Computed values

| crystal | symmetry | functional | result |
|---|---|---|---|
| Li2VO2(PO4) | Pna21 | r2SCAN | rms displacement along one axis at 298 K (Li) 0.126 Å; rms displacement along one axis at 298 K (V) 0.075 Å; rms displacement along one axis at 298 K (P) 0.071 Å; rms displacement along one axis at 298 K (O) 0.091 Å |
| MgCd4Te5 | I-4m2 | r2SCAN+rVV10 | rms displacement along one axis at 298 K (Mg) 0.152 Å; rms displacement along one axis at 298 K (Cd) 0.163 Å; rms displacement along one axis at 298 K (Te) 0.142 Å |
| PbSe2O5 | P21/c | r2SCAN | rms displacement along one axis at 298 K (Pb) 0.128 Å; rms displacement along one axis at 298 K (Se) 0.111 Å; rms displacement along one axis at 298 K (O) 0.145 Å |
| Mg2RhIrO6 | R3 | r2SCAN | rms displacement along one axis at 298 K (Mg) 0.072 Å; rms displacement along one axis at 298 K (Rh) 0.051 Å; rms displacement along one axis at 298 K (Ir) 0.050 Å; rms displacement along one axis at 298 K (O) 0.072 Å |
| Ag2In2Se3S | C2 | r2SCAN+rVV10 | rms displacement along one axis at 298 K (Ag) 0.204 Å; rms displacement along one axis at 298 K (In) 0.134 Å; rms displacement along one axis at 298 K (Se) 0.139 Å; rms displacement along one axis at 298 K (S) 0.144 Å |
| SrGeWO6 | P312 | r2SCAN | rms displacement along one axis at 298 K (Sr) 0.099 Å; rms displacement along one axis at 298 K (Ge) 0.076 Å; rms displacement along one axis at 298 K (W) 0.081 Å; rms displacement along one axis at 298 K (O) 0.091 Å |
| AgCd2GaSe2S2 | Cm | r2SCAN+rVV10 | rms displacement along one axis at 298 K (Ag) 0.195 Å; rms displacement along one axis at 298 K (Cd) 0.161 Å; rms displacement along one axis at 298 K (Ga) 0.120 Å; rms displacement along one axis at 298 K (Se) 0.140 Å; rms displacement along one axis at 298 K (S) 0.132 Å |
| Co(BF4)F | C2/c | r2SCAN+U | rms displacement along one axis at 298 K (Co) 0.117 Å; rms displacement along one axis at 298 K (B) 0.122 Å; rms displacement along one axis at 298 K (F) 0.159 Å |
| Ag2Al2Te3Se | C2 | r2SCAN+rVV10 | rms displacement along one axis at 298 K (Ag) 0.175 Å; rms displacement along one axis at 298 K (Al) 0.117 Å; rms displacement along one axis at 298 K (Te) 0.124 Å; rms displacement along one axis at 298 K (Se) 0.123 Å |
| Nd2(C3H2O6)3·6H2O | R32 | r2SCAN+rVV10 | rms displacement along one axis at 298 K (Nd) 0.090 Å; rms displacement along one axis at 298 K (H) 0.186 Å; rms displacement along one axis at 298 K (C) 0.107 Å; rms displacement along one axis at 298 K (O) 0.150 Å |
| Fe(SO4)F | C2/c | r2SCAN+U | rms displacement along one axis at 298 K (Fe) 0.078 Å; rms displacement along one axis at 298 K (S) 0.075 Å; rms displacement along one axis at 298 K (O) 0.106 Å; rms displacement along one axis at 298 K (F) 0.107 Å |
| Cu2MgSiSeS3 | Cm | r2SCAN | rms displacement along one axis at 298 K (Cu) 0.125 Å; rms displacement along one axis at 298 K (Mg) 0.115 Å; rms displacement along one axis at 298 K (Si) 0.085 Å; rms displacement along one axis at 298 K (Se) 0.095 Å; rms displacement along one axis at 298 K (S) 0.094 Å |
| Ag2MgCr2O8 | Amm2 | r2SCAN | rms displacement along one axis at 298 K (Ag) 0.130 Å; rms displacement along one axis at 298 K (Mg) 0.141 Å; rms displacement along one axis at 298 K (Cr) 0.116 Å; rms displacement along one axis at 298 K (O) 0.150 Å |
| Ag2HgSnTe3S | Cm | r2SCAN+rVV10 | rms displacement along one axis at 298 K (Ag) 0.209 Å; rms displacement along one axis at 298 K (Hg) 0.194 Å; rms displacement along one axis at 298 K (Sn) 0.127 Å; rms displacement along one axis at 298 K (Te) 0.151 Å; rms displacement along one axis at 298 K (S) 0.143 Å |
| CrTiO3 | P1 | r2SCAN+U | rms displacement along one axis at 298 K (Cr) 0.055 Å; rms displacement along one axis at 298 K (Ti) 0.059 Å; rms displacement along one axis at 298 K (O) 0.067 Å |
| Cd2ZnO3 | Imm2 | r2SCAN | rms displacement along one axis at 298 K (Cd) 0.117 Å; rms displacement along one axis at 298 K (Zn) 0.104 Å; rms displacement along one axis at 298 K (O) 0.110 Å |
| CoCrSe2 | Pmm2 | r2SCAN+rVV10 | rms displacement along one axis at 298 K (Co) 0.103 Å; rms displacement along one axis at 298 K (Cr) 0.100 Å; rms displacement along one axis at 298 K (Se) 0.104 Å |
| BaB5O7F3 | Cmc21 | r2SCAN | rms displacement along one axis at 298 K (Ba) 0.099 Å; rms displacement along one axis at 298 K (B) 0.102 Å; rms displacement along one axis at 298 K (O) 0.117 Å; rms displacement along one axis at 298 K (F) 0.151 Å |
| Cu2HgSnSeS3 | Cm | r2SCAN | rms displacement along one axis at 298 K (Cu) 0.137 Å; rms displacement along one axis at 298 K (Hg) 0.149 Å; rms displacement along one axis at 298 K (Sn) 0.099 Å; rms displacement along one axis at 298 K (Se) 0.107 Å; rms displacement along one axis at 298 K (S) 0.107 Å |
| ZnGeAsP | Cc | r2SCAN | rms displacement along one axis at 298 K (Zn) 0.098 Å; rms displacement along one axis at 298 K (Ge) 0.082 Å; rms displacement along one axis at 298 K (As) 0.083 Å; rms displacement along one axis at 298 K (P) 0.083 Å |
| LiVP2O7 | P21 | r2SCAN+U | rms displacement along one axis at 298 K (Li) 0.119 Å; rms displacement along one axis at 298 K (V) 0.067 Å; rms displacement along one axis at 298 K (P) 0.069 Å; rms displacement along one axis at 298 K (O) 0.092 Å |
| SrCu2SiS4 | I-42m | r2SCAN | rms displacement along one axis at 298 K (Sr) 0.114 Å; rms displacement along one axis at 298 K (Cu) 0.144 Å; rms displacement along one axis at 298 K (Si) 0.088 Å; rms displacement along one axis at 298 K (S) 0.102 Å |
| TmAgSe2 | P212121 | r2SCAN | rms displacement along one axis at 298 K (Ag) 0.168 Å; rms displacement along one axis at 298 K (Tm) 0.097 Å; rms displacement along one axis at 298 K (Se) 0.100 Å |
| AgCu4F7 | Imm2 | r2SCAN | rms displacement along one axis at 298 K (Ag) 0.173 Å; rms displacement along one axis at 298 K (Cu) 0.115 Å; rms displacement along one axis at 298 K (F) 0.145 Å |
| Zn3Al2Te6 | R3 | r2SCAN+rVV10 | rms displacement along one axis at 298 K (Zn) 0.126 Å; rms displacement along one axis at 298 K (Al) 0.112 Å; rms displacement along one axis at 298 K (Te) 0.108 Å |
| ZnSeF | C2 | r2SCAN | rms displacement along one axis at 298 K (Zn) 0.142 Å; rms displacement along one axis at 298 K (Se) 0.137 Å; rms displacement along one axis at 298 K (F) 0.177 Å |
| MgGaAlTe2Se2 | C2 | r2SCAN+rVV10 | rms displacement along one axis at 298 K (Mg) 0.129 Å; rms displacement along one axis at 298 K (Ga) 0.111 Å; rms displacement along one axis at 298 K (Al) 0.113 Å; rms displacement along one axis at 298 K (Te) 0.113 Å; rms displacement along one axis at 298 K (Se) 0.113 Å |
| Mg4HgS5 | R3m | r2SCAN | rms displacement along one axis at 298 K (Mg) 0.116 Å; rms displacement along one axis at 298 K (Hg) 0.184 Å; rms displacement along one axis at 298 K (S) 0.118 Å |
| AuAsO2 | C2 | r2SCAN+rVV10 | rms displacement along one axis at 298 K (Au) 0.117 Å; rms displacement along one axis at 298 K (As) 0.109 Å; rms displacement along one axis at 298 K (O) 0.141 Å |
| Ba2TeSe5 | Cm | r2SCAN+rVV10 | rms displacement along one axis at 298 K (Ba) 0.128 Å; rms displacement along one axis at 298 K (Te) 0.122 Å; rms displacement along one axis at 298 K (Se) 0.121 Å |
| BaAg2GeSe3S | P1 | r2SCAN+rVV10 | rms displacement along one axis at 298 K (Ag) 0.176 Å; rms displacement along one axis at 298 K (Ba) 0.118 Å; rms displacement along one axis at 298 K (Ge) 0.103 Å; rms displacement along one axis at 298 K (Se) 0.117 Å; rms displacement along one axis at 298 K (S) 0.119 Å |
| Na4PbGe2S6 | C2 | r2SCAN | rms displacement along one axis at 298 K (Na) 0.151 Å; rms displacement along one axis at 298 K (Pb) 0.119 Å; rms displacement along one axis at 298 K (Ge) 0.096 Å; rms displacement along one axis at 298 K (S) 0.116 Å |